Formula	Symmetry	Case	Theory	Result
KReO4	I4_1/a	neutral V_O center, O-rich regime	r2SCAN+rVV10	defect formation energy 4.32 eV
MgGaAl	Pnma	(210) facet	r²SCAN	work function 3.98 eV
BaSrCeBiO6	P-1	(112) facet	r2SCAN+rVV10	ionization energy 5.09 eV
Sr2Fe2O5	Fmmm	(111) surface	r²SCAN	surface energy γ 0.93 J m⁻²